clean W(110) surface, methanesulfonic acid adsorbed, at a gas pressure of 10 Pa, in a 1.13 nm² simulation cell by transition-state theory on optB88-vdW//r2SCAN+rVV10 (remark: not checked against measurements; a lower, reacted state exists) -> log10 of the equilibrium fractional coverage by the intact molecule, ignoring reactions (250 °C) -3.0
amorphous SiO2 surface bearing 4.1 OH groups per nm², tetrakis(dimethylamido)molybdenum adsorbed on a full inhibitor layer of (dimethylamino)trimethylsilane (bound by SiMe3(NMe2) + H* → SiC3H9* + C2H7N; 2.8 per nm²), at a gas pressure of 10 Pa, in a 1.45 nm² simulation cell by transition-state theory on ωB97M-V//r2SCAN+rVV10 (remark: not checked against measurements; one patch of a glass that a learned potential made; the slab has a lower form; with estimated vibrations) -> log10 of the equilibrium fractional coverage by the intact molecule, ignoring reactions (250 °C) -9.6
a-Si3N4 with 4.3 NH2/nm² and 4.3 NH/nm², Hf(NO3)4 adsorbed, at a gas pressure of 10 Pa, in a 1.16 nm² simulation cell by transition-state theory on HSE06-D3(BJ)//r2SCAN+rVV10 (remark: not checked against measurements; one patch of a glass that a learned potential made; the slab has a lower form) -> log10 of the equilibrium fractional coverage by the intact molecule, ignoring reactions (250 °C) 0.0
amorphous Al2O3 with 7.2 OH per nm², imidazole adsorbed, 1.11 nm² cell, gas at 10 Pa by transition-state theory on HSE06-D3(BJ)//r2SCAN+rVV10 (remark: not checked against measurements; one patch of a glass that a learned potential made; the slab has a lower form) -> log10 of the equilibrium fractional coverage by the intact molecule, ignoring reactions (250 °C) -0.1
clean Ru(0001) surface, HfCl4 adsorbed on a full inhibitor layer of pyridine (bound by pyridine → pyridine*; 2.5 per nm²), at a gas pressure of 10 Pa, in a 1.57 nm² simulation cell by transition-state theory on r2SCAN+rVV10 (remark: not checked against measurements; the inhibitors move aside, over an unknown barrier; with estimated vibrations) -> log10 of the equilibrium fractional coverage by the intact molecule, ignoring reactions (250 °C) -0.3
pristine (100) surface of TiN, MoO2Br2 adsorbed on a full inhibitor layer of bis(dimethylamino)dimethylsilane (bound by SiMe2(NMe2)2 → SiC4H12N* + C2H6N*; 1.1 per nm²), less one molecule per cell,, at a gas pressure of 10 Pa, in a 1.78 nm² simulation cell by transition-state theory on rev-vdW-DF2//r2SCAN+rVV10 (remark: not checked against measurements; its electronic state is in doubt; with estimated vibrations) -> log10 of the equilibrium fractional coverage by the intact molecule, ignoring reactions (400 °C) 0.0